First-principles data

witherite (BaCO<sub>3</sub>) (Pnma), (100) slab, CO<sub>3</sub> termination above 2 Ba, from the bulk band edges by DFT (r2SCAN) -> ionization energy 5.9 eV